Cs2S (caesium sulphide) (space group P63/mmc) was studied in r2SCAN+rVV10, where its bulk modulus divided by modulus of rigidity equals 2.28, its longitudinal sound velocity equals 2.73 km s⁻¹, its transverse speed of sound equals 1.43 km s⁻¹, its average sound velocity equals 1.60 km s⁻¹, its TD equals 143 K and its lower limit of lattice thermal conductivity equals 0.28 W/mK. Within DFT (r2SCAN), Ta6W5Al (space group Immm) is found to have a ρλ figure of merit along the worst transport axis of 13.5 ×10⁻¹⁶ Ω m². YZn9Al2 (space group I41/amd) was studied in DFT (r2SCAN), where its Vzz at the Y nucleus equals 1.13 ×10²¹ V/m², its asymmetry parameter of the electric field gradient at Y equals 0.00, its Vzz at the Al nucleus equals -1.48 ×10²¹ V/m², its asymmetry parameter of the electric field gradient at Al equals 0.29, its absolute value of the nuclear quadrupole coupling constant of aluminum equals 5.24 MHz and its maximum aluminum nuclear quadrupole resonance (NQR) frequency equals 1.55 MHz. Sr2CaRuO6 (space group Fm-3m) was studied in DFT (r2SCAN), where its avg. spin mag. moment per Ru (own + induced) equals 1.98 μ_B.